When Cd2SSe in I-42d is calculated with PET-OMat-S+D3(BJ) (machine-learned potential), the formation energy is -0.62 eV per atom.
We ran PBEsol on Sr2CoReO6 in P2_1/c (remark: not the ground state) and found that its formation energy is -2.15 eV per atom.